Compound, Symmetry, System, Method, Remark, Result
wz-AlN with a cation-site Gd concentration of 16.7%, -, "(0001) film at -1% biaxial strain, one quasi-random Al40Gd8N48 cell", r2SCAN, not checked against measurements, a-axis lattice constant 3.200 angstrom; unit-cell edge c 5.152 angstrom
clean Cu(111), -, "N atom (bonded to H, C and N) of intact adsorbed 1,2,4-triazole, coverage 1.14 per nm²", r2SCAN on r2SCAN+rVV10 geometries, -, "N Bader charge (ground state) -0.89 e; Bader charge of N with the core hole (hole charge included) -0.98 e; number of electrons gained by the adsorbate on core-hole formation from Bader analysis, which overestimates the charge transfer 0.69"
gas-phase ion-pair formation e⁻ + SnMe(OH)2 → Sn(OH)2⁻ + CH3⁺ + e⁻, -, -, CCSD(T)//ωB97X-D3(BJ), not checked against measurements, 0 K thermochemical threshold energy 10.02 eV
amorphous Ga2O3, -, "O atom (of a hydroxyl; neighbours Ga at 1.94 Å (which has 5 O), Ga at 1.97 Å (5 O); H at 0.968 Å; 0.97 Å from the defect) at interstitial H (charge +1; as a hydroxyl; nearest metals Ga at 2.4 Å, Ga at 2.5 Å, Ga at 3.0 Å, Ga at 3.3 Å and Ga at 3.4 Å), 1 eV broadening, energy scale calibrated to ZnO's measured peak", r2SCAN with a full core hole, not checked against measurements; a learned potential made the glass, O K-edge peak absorption cross section (single peak) 1.65 Mb
monoclinic (P21/c) HfO2 with Ga on 12.5% of the cation sites and Ta on 12.5% of the cation sites, -, "stress-free, one quasi-random Hf24Ga4Ta4O64 cell", r2SCAN, not checked against measurements, "min(a_pc, b_pc, c_pc) 5.071 angstrom; pseudocubic lattice parameter b_pc, with a_pc ≤ b_pc ≤ c_pc 5.093 angstrom; pseudocubic long-axis length 5.303 angstrom"
ZnInGaO4, #160, "As_Zn center, ordered model, charge +3, no free-carrier scattering, averaged over directions", r2SCAN + T-matrix and Boltzmann transport, "this method missed its lab check on dopants that give free carriers; the defect's scattering is probably a little low; the real, disordered material conducts heat much less well", defect density required to reduce the lattice thermal conductivity by 10% at 300 K 1.5e+19 per cm³; defect density required to reduce the lattice thermal conductivity by 50% at 300 K 3.3e+20 per cm³
SiBr4 adsorbed on the Si-terminated (112) surface of tetragonal MoSi2, -, -, rev-vdW-DF2, -, "adsorption-induced change in zero-point energy 0.02 eV; q_ads (Bader) -0.02 e; adsorbate-induced work function change, one adsorbate per 1.24 nm² -0.21 eV; highest-frequency harmonic mode of the adsorbate 470 cm^-1"
CeO2, #225, "fluorite-type structure, in shear on (111) along [11-2], other stresses relaxed", PBEsol, past the first instability in r2SCAN, true (Cauchy) shear stress when sheared by 21% 14.7 GPa; true (Cauchy) shear stress when sheared by 24.5% 16.1 GPa; true (Cauchy) shear stress when sheared by 28% 16.8 GPa; true (Cauchy) shear stress when sheared by 31.5% 16.2 GPa
gaseous RuI3⁺, -, "quintet, cation of: ruthenium triiodide", r2SCAN-D4//ωB97X-D3(BJ), "the singlet is spin-contaminated, so the true gap may differ much; a ground state's spin is unsure", E(singlet) − E(quintet) 0.34 eV
half-Heusler MgCuSn, -, -, TASK, not checked against measurements, "ballistic-limit conductance per cross-sectional area, current crossing the (001) plane 0.701 ×10¹⁵ S/m²; ballistic-limit conductance per cross-sectional area, current crossing the (110) plane 0.684 ×10¹⁵ S/m²; ballistic-limit conductance per cross-sectional area, current crossing the (111) plane 0.710 ×10¹⁵ S/m²; ballistic conductance per area, mean over all planes 0.698 ×10¹⁵ S/m²"
Ti_Rh substitutional defect 0.5 Å beneath the Si-terminated MnP-type RhSi(011) surface, -, axes b < a < c, rev-vdW-DF2, -, z(Ti) − z(top atoms of clean surface) -0.15 angstrom; off-site displacement of Ti 0.42 angstrom; distance between Ti and the closest Si atom 2.48 angstrom; distance between Ti and the closest Rh atom 2.72 angstrom; Bader net atomic charge Q(Ti) 1.20 e; largest host-lattice atomic displacement u_max 0.19 angstrom
vapor-phase elimination of atomic Cl from SiCl2(CO) to give SiCl(CO), -, -, ωB97M-V//ωB97X-D3(BJ), not checked against measurements, bond dissociation energy at 0 K 3.93 eV
polar o-ZrO2 with 6.25% of the cations replaced by Si, -, "stress-free, one quasi-random Zr30Si2O64 cell", PBEsol, not checked against measurements, a-axis lattice constant 5.290 angstrom; b-axis lattice parameter 5.038 angstrom; unit-cell edge c 5.049 angstrom
an O vacancy near the interface of SiO2 on Si(001) under 1.5% biaxial compression, -, "0.3 Å into the Si from interface 1, at a site bonded to 2 Si, Fermi level at the VBM of Si, against O2 molecules", HISS, one site in one model; not checked against measurements, ΔH_f (q = 0) 5.15 eV
pair of neutral Li and Ga atoms in vacuum, -, lowest electronic state found, scalar-relativistic r2SCAN, -, HOMO energy at 2.2 Å -3.21 eV
gas-phase reaction Ru(thd)2(CO)2 + NH3 → Ru(NH2)(thd)(CO)2 + Hthd, -, "thd: 2,2,6,6-tetramethyl-3,5-heptanedionato", PBE0-D3(BJ), not checked against measurements; the barrier from the reactants' complex may be much higher, "one-step activation enthalpy at 298 K relative to the separated reactants 135.6 kJ mol⁻¹; activation entropy at 298 K and 1 bar for a single step, relative to separated reactants -150 J/(mol K)"
single Bi adatom on a freestanding 1T-SnS2 monolayer, -, -, r2SCAN+rVV10, such values missed their lab check, "ε(+2/+1) − E_v 0.20 eV; E_c − ε(+2/+1) 1.75 eV; Fermi-level position of the +2/+1 charge-state transition, with the vacuum level as zero -6.91 eV"
amorphous oxide with a metal composition of In:Ga:Zn = 1:1:4, -, "O atom (bonded to 1 Ga and 3 Zn; 3.31 Å from the defect) at an O vacancy holding one H (charge -1; as H on metal; the missing O was bonded to 1 In, 1 Ga and 2 Zn; nearest metals Zn at 1.6 Å, In at 1.6 Å, Zn at 2.1 Å, Zn at 2.4 Å and Ga at 2.9 Å)", LAK on r2SCAN geometries, "such values missed their lab check; a learned potential made the glass; it may ionize in a larger cell; metals trap two of the electrons, and in HSE06 such forms are almost never as stable as charge +1; the sign means little, as η is near 1", C_Q(¹⁷O) -2.21 MHz
monoclinic HfO2, #14, "W_Hf center, net spin 0 μB at charge +2 and 1 μB at charge +1", HSE06, such values missed their lab check, "energy released on relaxing charge state +2 from the equilibrium geometry of charge state +1 to its own 0.90 eV; Huang–Rhys factor on the q = +2 potential energy surface, starting from the q = +1 structure 17; ħΩ (charge +2, +2/+1 configuration coordinate) 46 meV; energy released on relaxing charge state +1 from the equilibrium geometry of charge state +2 to its own 0.94 eV; Huang–Rhys factor on the q = +1 potential energy surface, starting from the q = +2 structure 18; ħΩ (charge +1, +2/+1 configuration coordinate) 46 meV"
SiGe (space group F-43m) doped with 3.7×10²⁰ cm⁻³ Sn occupying 1.56% of the Ge sublattice, -, "ordered alloy, periodic array of neutral dopants, at the undoped r2SCAN lattice, no spin-orbit coupling", LAK on r2SCAN geometries, not checked against measurements, "root-mean-square matrix element for electron scattering by dopants, multiplied by the cell volume, at wavevector transfer 0.57 Å⁻¹ and 0.04 eV from the band edge 11 eV Å³"
bixbyite In2O3, #206, "As_i center, charge +3", PBEsol, "rough, as an atom is too loosely held to be harmonic", on-site IFC of As (softest axis) 21.2 eV/Å²; intermediate principal value of the onsite force-constant tensor Φ_ii of the arsenic atom 21.2 eV/Å²; on-site force constant of As along the stiffest direction 24.7 eV/Å²
tetragonal (P42/nmc) ZrO2 with Mg on 3.12% of the cation sites and Mo on 3.12% of the cation sites, -, "stress-free, one quasi-random Zr30MgMoO64 cell", LDA, the same calculation in r2SCAN+rVV10 missed its lab check, "mean static relative permittivity at constant strain 38.9; ε_min^S (static, smallest principal value) 22.0; intermediate principal static κ at fixed strain 46.7; maximum principal value of the clamped static dielectric tensor (constant strain) 48.0"
surface reaction CHC_ads → CH_ads + C_ads over Rh(111), -, -, harmonic transition-state theory on optB88-vdW//rev-vdW-DF2, the same calculation in rev-vdW-DF2 missed its lab check on barriers, "log10 k_f(200 °C) in s⁻¹ 3.7; log10 k_f(300 °C) in s⁻¹ 5.2; log10 k_f(400 °C) in s⁻¹ 6.3; log₁₀(k_−1/s⁻¹), reverse step, per site with θ = 1 for each reacting adsorbate, T = 300 °C 1.5"
B at the Σ5 (001) twist GB in fcc Ir, -, one solute atom per 0.74 nm², r2SCAN, this method missed its lab check, "solute binding energy at the most stable site relative to an interstitial site in bulk Ir, negative if bound -1.37 eV"